Computed values

Compound; Symmetry; Case; Functional; Result; measured
LaLuAl₂O₆; P3̄m1; at a pressure of 3 GPa; r2SCAN; change in volume -1.642 %; -
silver indium tungsten oxide; I4̄; -; PBEsol+U; mean electron mass 0.74 electron masses; -
TaNbN; P3m1; -; PBEsol; "density of states within about 0.2 eV of the Fermi level 0.373 states/eV per atom; mean Fermi velocity 6.498 10⁵ m/s"; -
ordered Si₁.₅Ge₀.₅C; I4̄m2; +1.6% [110] uniaxial strain, lateral dimensions fixed; PBEsol; "mean distance to the nearest neighbour 2.001 Å; shortest distance from Ge to its first shell of neighbours 2.325 Å; longest distance from Ge to its first shell of neighbours 2.325 Å"; -
Ni₂H; R3̄m; FM; PBE; net moment 0.1 μB per atom; -
ZnSnO2; P4mm; -; rVV10; volume 17 Å³ per atom; -
Ge8SSe7; Pm; -; LDA; volume 21 Å³ per atom; -
AlB₂N₃; Amm2; -; PBE+D3; calculated band gap 2.3 eV; -
SnPbO₂; Cmc2₁; -; rev-vdW-DF2; "lattice constant a 4.794 Å; lattice constant b 5.141 Å; lattice constant c 11.84 Å; density 8.150 g/cm³; mean distance to the nearest neighbour 2.174 Å; shortest distance from Pb to its first shell of neighbours 2.301 Å"; -
ordered AlAs₀.₅Sb₀.₅; P3m1; -; PBEsol0; calculated smallest direct gap 1.503 eV; -
alpha-tin(II) diphosphate; -; biaxial ε_∥ = -1.5%, (001) plane; PBEsol; "lattice constant a 5.126 Å; lattice constant b 9.563 Å; lattice constant c 7.278 Å; density 4.207 g/cm³; mean distance to the nearest neighbour 1.636 Å; shortest distance from O to its first shell of neighbours 1.520 Å"; unstrained Sn2P2O7 (phase not stated): density 4.009 g/cm³ (amorphous powder)
ordered Sn₀.₇₅Si₀.₂₅O₂; Cmmm; -; PBE; longest distance from O to its first shell of neighbours 2.064 Å; -